Computed values

r2SCAN predicts that Pd5ZnS [P4/mmm] has a plasma frequency along the a axis of 2.7 eV and a ħω_p,c of 3.2 eV.

r2SCAN gives SrVTeO6 [P312] (for T = 600 K) a median free path of the heat carriers of 8.2 nm, a v_median of heat-carrying phonons of 3.1 km/s and a median phonon scattering time for heat-carrying modes of 2.5 ps.

r²SCAN+U gives Na2Mn(SO4)2·2H2O [P21/c] a gravimetric heat capacity at constant volume (298 K) of 0.863 J g⁻¹ K⁻¹.

r2SCAN predicts that NaCaAsO4 [Pnma] (at 300 K) has a percentage ratio of third-order to harmonic forces under classical thermal sampling of 16, a 4ph percentage of the scattering rate of heat-carrying modes of 7 and a percentage contribution of tunneling to thermal conductivity of 10.

r²SCAN+U predicts that Mn2Al4Si5O18 [Cccm] (for T = 600 K) has a κ_L along a in a single 100 nm grain of 2.3 W/mK, a grain-interior phonon thermal conductivity parallel to b at 100 nm grain size of 2.2 W/mK and a single-grain lattice thermal conductivity κ_l (c axis, 100 nm grain) of 2.9 W/mK.

HSE06 + spin-orbit coupling gives mobile electrons in Li3B7O12 [P-1] a S (900 K, doping 1e+18 cm⁻³) of -597 μV K⁻¹, a S (900 K, doping 1e+19 cm⁻³) of -400 μV K⁻¹, a S (900 K, doping 1e+20 cm⁻³) of -210 μV K⁻¹ and a S (900 K, doping 1e+21 cm⁻³) of -56 μV K⁻¹.

r²SCAN + spin-orbit coupling predicts that mobile electrons in Cs2LiScCl6 [R-3m] (remark: The electrons are so heavy that they may hop rather than move in bands, which the calculation assumes) has a S (600 K, doping 1e+18 cm⁻³) of -794 μV K⁻¹, a S (600 K, doping 1e+19 cm⁻³) of -595 μV K⁻¹, a S (600 K, doping 1e+20 cm⁻³) of -396 μV K⁻¹ and a S (600 K, doping 1e+21 cm⁻³) of -195 μV K⁻¹.

r²SCAN + spin-orbit coupling predicts that electrons in HgCdO2 [R-3m] (remark: The undoped crystal's own electrons and holes change the coefficient by 10 μV/K or more up to 10¹⁸ per cm³ at 900 K, and the second set's often at heavier doping and lower temperature too. Those values hang on the gap, and on giving electrons and holes the same relaxation time. r2SCAN usually makes a gap too narrow. HSE06 gives these bands a gap of 1.96 eV) has a S (900 K, doping 1e+18 cm⁻³) of -426 μV K⁻¹, a S (900 K, doping 1e+19 cm⁻³) of -312 μV K⁻¹ and a S (900 K, doping 1e+20 cm⁻³) of -137 μV K⁻¹.

HSE06 + spin-orbit coupling predicts that Ba2SrSnO [Imma] has a number density of carriers of each sign without doping at 300 K of 3.1e+18 per cm³, a number density of carriers of each sign without doping at 600 K of 1.3e+19 per cm³ and a number density of carriers of each sign without doping at 900 K of 3e+19 per cm³.

r²SCAN + spin-orbit coupling gives p-type transport in wadeite-type potassium tetrasilicate a peak thermoelectric power factor per relaxation time at 300 K of 14 ×10¹⁰ W/(m K² s), a peak thermoelectric power factor per relaxation time at 600 K of 25 ×10¹⁰ W/(m K² s) and a peak thermoelectric power factor per relaxation time at 900 K of 29 ×10¹⁰ W/(m K² s).

r²SCAN+U and HSE06 predicts that langasite-type Ba3Fe3TaSi2O14 has a total (electronic + ionic) dielectric constant of 14.

r²SCAN + spin-orbit coupling gives mobile electrons in La4Ti3O12 [R-3] a S (900 K, doping 1e+18 cm⁻³) of -856 μV K⁻¹, a S (900 K, doping 1e+19 cm⁻³) of -658 μV K⁻¹, a S (900 K, doping 1e+20 cm⁻³) of -459 μV K⁻¹ and a S (900 K, doping 1e+21 cm⁻³) of -258 μV K⁻¹.

r2SCAN predicts that PbFCl-type NdSeF (for T = 300 K) has a percentage ratio of third-order to harmonic forces under classical thermal sampling of 15, a 4ph percentage of the scattering rate of heat-carrying modes of 6 and a percentage contribution of tunneling to thermal conductivity of 3.

r2SCAN gives CuPt-ordered Ga0.5Al0.5As a Fröhlich coupling constant α_h of 0.22 and a Fröhlich coupling constant α_e of 0.097.

r2SCAN predicts that LaAgGa2Al4 [P4/mmm] has an electron–phonon coupling constant λ of 0.38, a relative contribution of the three lowest phonon branches to λ of 27 %, a critical temperature for superconductivity of 0.16 K, a superconducting Tc from anisotropic theory of 0.18 K, a T_c^McMillan of 0.19 K and a critical temperature T_c estimated with the Allen–Dynes equation of 0.19 K.

r2SCAN predicts that CaCu2F8 [I422] (remark: without LO-TO splitting) has a highest phonon wavenumber at q = 0 (without LO–TO splitting) of 664 cm-1.

r2SCAN predicts that pseudocubic Si3P4 [P-43m] has an averaged LO-phonon energy E_LO of 52 meV.

r2SCAN predicts that CsCdAsO4 [P21/m] has an RMS atomic displacement (As, a axis, 298 K) of 0.094 angstrom, a root mean square displacement (RMSD) of As along the crystallographic b axis at 298 K of 0.119 angstrom, a u_rms,∥c(As, 298 K) of 0.108 angstrom, an RMS atomic displacement (O, a axis, 298 K) of 0.123 angstrom, a root mean square displacement (RMSD) of O along the crystallographic b axis at 298 K of 0.146 angstrom and a u_rms,∥c(O, 298 K) of 0.138 angstrom.

r²SCAN+rVV10 predicts that Cs2Gd6N2Te7 [C2/m] has a highest phonon frequency ω_max of 560 cm-1, a highest zone-centre LO frequency of 555 cm-1, an average phonon frequency ⟨ω⟩ of 135 cm-1, a Debye temperature from the first moment of the phonon density of states of 259 K, a largest gap in the vibrational density of states (VDOS) of 99 cm-1 and a zero-point energy of 25.1 meV/atom.

r2SCAN predicts that Ho2CdGe2 [P4/mbm] has an unscreened plasma frequency of 3.0 eV, a square root of the mean-square Fermi velocity of 0.53 ×10⁶ m/s, an electronic density of states N(E_F) for both spin directions of 0.27 per eV per atom, an electron–phonon coupling constant λ of 0.28, an electron–phonon transport coupling constant λ_tr of 0.31 and a phonon energy at 50% of the integrated transport EPC strength λ_tr of 13 meV.

HSE06 + spin-orbit coupling predicts that p-type transport in delafossite copper(I) gallium oxide has a peak thermoelectric power factor per relaxation time at 300 K of 51 ×10¹⁰ W/(m K² s), a peak thermoelectric power factor per relaxation time at 600 K of 87 ×10¹⁰ W/(m K² s) and a peak thermoelectric power factor per relaxation time at 900 K of 110 ×10¹⁰ W/(m K² s).

r2SCAN gives ilmenite-type magnesium metastannate [R-3] a ΔE_f of -2.3 eV/atom.

HSE06 gives electrons in PrBi2O4I [P4/mmm] a S (300 K, doping 1e+18 cm⁻³) of -321 μV K⁻¹, a S (300 K, doping 1e+19 cm⁻³) of -142 μV K⁻¹ and a S (300 K, doping 1e+20 cm⁻³) of -40 μV K⁻¹.

r²SCAN and HSE06 gives Mn2InCr3Se8 [R-3m] a frequency of the most intense IR-active phonon of 251 cm-1, a maximum IR mode intensity of 1203 km/mol, a ΣI_IR of 2429 km/mol and a maximum polar LO phonon wavenumber of 281 cm-1.